First-principles data

At the RPBE//rev-vdW-DF2 level, the dissociation of adsorbed HCOOH to adsorbed COOH and H on Ru(0001) with 2.5 preadsorbed acetylacetonate ligands per nm² (1.59 nm² cell, acac: acetylacetonate) (remark: the saddle is mainly another motion than the bond's breaking; the top lies below the separated reactants or products) shows an activation barrier for the back reaction starting from separately adsorbed products of 1.48 eV.
At the r2SCAN on r2SCAN+rVV10 geometries level, a C atom (in CH3; bonded to 3 H, and to O of the surface; one of 2 alike) of reacted AlMe3 (split into CH3Al (on O), CH3 (on O) and CH3CuO (with CuO from the slab, with no bond to the surface)) on bare Cu2O(111) (coverage 0.81 per nm²) (remark: another termination may be more stable; the surface is metastable, as it has a lower form; includes a rearrangement of the slab; other products may be lower) shows a net Bader charge of the carbon atom in the ground state of 0.52 e and a spread of the C 1s initial-state shifts across like atoms (highest minus lowest) of 0.17 eV.
At the transition-state theory on HSE06//r2SCAN+rVV10 with r2SCAN+rVV10's prefactor level, a single Ge adatom on bare α-quartz SiO2(0001), closed by siloxane bridges (remark: the same calculation in r2SCAN+rVV10 missed its lab check on barriers; only a scale, as the barrier is under 3 kT) shows a site-to-site jump frequency per path along the easiest direction at 250 °C of 2.4e+11 s⁻¹ and a site-to-site jump frequency per path along the easiest direction at 400 °C of 4.1e+11 s⁻¹.
According to LAK on r2SCAN geometries, an In atom (bonded to 6 O at 2.09 to 2.33 Å) in amorphous In-Ga-Zn oxide (In:Ga:Zn = 1:4:1) (defect-free, quenched sample 5) (remark: such values missed their lab check, which had only other elements; a learned potential made the glass; the sign means little, as η is near 1) has a C_Q (e²qQ/h) of ¹¹⁵In of -161 MHz.
According to ωB97M-V/SMD//B3LYP-D4, Zr–O bond cleavage in Zr(OH)3-OZr(OH)3 (a cluster model of ZrO2) by H2O2 in aqueous solution with the reagent's O–O bond left intact (3 extra explicit H2O, [etchant] = 1 M, incoming ligand coordinates to the metal first) (remark: this method missed its lab check; includes the metal's uptake of water; the metal may hold too few waters; forms with a further bridge, which can be much lower, were left out) has an electronic energy change on forming the reactant complex from the isolated reactants of -136.5 kJ/mol, an electronic energy ΔE of the first TS (formation of the zirconium-oxygen bond) with the isolated reactants as zero of -124.9 kJ/mol, a second-step (H transfer) transition-state electronic energy relative to the reactants at infinite separation of -138.6 kJ/mol, a relative electronic energy of intermediate 2 with the bond uncleaved and a new ligand other than water at the metal center (separated reactants = 0) of -169.7 kJ/mol and an electronic energy of the third transition state relative to the separated reactants (Zr-O forms, Zr-O breaks and H transfer) of -116.4 kJ/mol.
At the rev-vdW-DF2//r2SCAN+rVV10 level, the reaction N-H* + ZnEt2 → N-ZnEt* + C2H6 (first ligand exchange) on aminated monoclinic HfO2(001), with 3.8 bridging NH2 and 3.8 bridging OH per nm² (simulation cell of area 1.06 nm²) (remark: not checked against measurements) shows an E(pre-reaction complex) − E(surface) − E(gas-phase reactant) of -0.82 eV, a reaction energy from separated reactants to separated products of -0.85 eV, a reaction energy at the best site found, after byproduct desorption and relative to the separated reactants of -0.95 eV, a pre-desorption reaction energy E_rxn (vs. separated reactants) of -0.96 eV and an energy of desorption of the volatile reaction product of 0.11 eV.
At the LAK on r2SCAN geometries level, an In atom (bonded to 5 O; to 6 O without the defect; 2.49 Å from the defect) at an O vacancy with one H 2.5 Å away (charge -1; as H on metal; the missing O was bonded to 2 In and 2 Zn; the metals nearest to the vacant site are In at 1.6 Å, In at 1.9 Å, In at 2.5 Å, Zn at 2.5 Å and Zn at 2.8 Å) in amorphous mixed oxide of indium, gallium and zinc in the atomic proportions 5:1:6 (remark: such values missed their lab check, which had only other elements; a learned potential made the glass; it may ionize in a larger cell; metals trap two of the electrons, and in HSE06 such forms are almost never as stable as charge +1; includes a lasting rearrangement of the glass; the sign means little, as η is near 1) shows a C_Q (e²qQ/h) of ¹¹⁵In of 134 MHz.
According to LDA, (Mg + Sb)-doped rutile TiO2 (16-f.u. cell, Ti sites substituted with 1 Mg and 2 Sb) (energetically lowest arrangement found, zero-stress geometry, Fmm2, a_rutile ≤ b_rutile, monodomain at 0 K, strain-clamped) (remark: the same calculation in r2SCAN+rVV10 missed its lab check; the rutile cell can't hold a distortion that may lower it; functionals disagree on whether it's polar; undoped rutile TiO2 comes out much too soft) has a relative permittivity εr in the c direction from the D–E chord between ±1 MV/cm of 215, an electric polarisation induced by a 1 MV/cm field in the less polarisable sense of the c axis of 18.03 μC/cm², an energy-storage density W at E = 1 MV/cm (E ∥ c, stiffer polarity) of 6.90 J/cm³, an induced polarization P_ind at E = 1 MV/cm (along c, softer polarity) of 19.94 μC/cm² and a stored energy density at 1 MV/cm along c (softer field polarity) of 7.61 J/cm³.